Simulation summary

With r2SCAN, we obtain for Sr2Ir4Sn3Bi in P-4m2 a states at Fermi level with spin-orbit coupling of 0.48 per eV per atom. With r2SCAN, we obtain for WIr2Pt4 in C2/m a states at Fermi level with spin-orbit coupling of 0.72 per eV per atom and a cohesive energy with spin-orbit coupling of 6.02 eV/atom. Calculations on VW4Mo in C2/m with r2SCAN yield a states at Fermi level with spin-orbit coupling of 0.40 per eV per atom. Calculations on In2SnSe in I-42d with r²SCAN+rVV10 yield a states at Fermi level with spin-orbit coupling of 0.00 per eV per atom. Calculations on Th3Ge2 in P4/mbm with r2SCAN yield a states at Fermi level with spin-orbit coupling of 0.78 per eV per atom. With r2SCAN, we obtain for Ti10Sb7 in P-31m a states at Fermi level with spin-orbit coupling of 0.69 per eV per atom. With r2SCAN, we obtain for Cs2ScTe3O12 in R-3m a states at Fermi level with spin-orbit coupling of 0.32 per eV per atom. Calculations on HfMnAs in P21/m with r2SCAN yield a states at Fermi level with spin-orbit coupling of 0.46 per eV per atom. With r2SCAN, we obtain for Ni3Bi2 in Ibam a states at Fermi level with spin-orbit coupling of 0.98 per eV per atom. With r2SCAN, we obtain for RuPtGa2 in P4/mmm a states at Fermi level with spin-orbit coupling of 0.24 per eV per atom. With r2SCAN, we obtain for Nb3Co8Pt in P3m1 a states at Fermi level with spin-orbit coupling of 0.97 per eV per atom and a cohesive energy with spin-orbit coupling of 5.25 eV/atom. Calculations on La2MgIr3P4 in P-4m2 with r2SCAN yield a states at Fermi level with spin-orbit coupling of 0.33 per eV per atom and a cohesive energy with spin-orbit coupling of 5.32 eV/atom. Calculations on Sc2Ir6P in Fm-3m with r2SCAN yield a states at Fermi level with spin-orbit coupling of 0.43 per eV per atom and a cohesive energy with spin-orbit coupling of 6.24 eV/atom. Calculations on Hf2Cr3Al in R-3m with r2SCAN yield a states at Fermi level with spin-orbit coupling of 0.81 per eV per atom and a cohesive energy with spin-orbit coupling of 4.41 eV/atom. Calculations on NbVGe2Sb2 in P4mm with r2SCAN yield a states at Fermi level with spin-orbit coupling of 0.25 per eV per atom. Calculations on BaAuZn11 in C2/m with r2SCAN yield a states at Fermi level with spin-orbit coupling of 0.32 per eV per atom.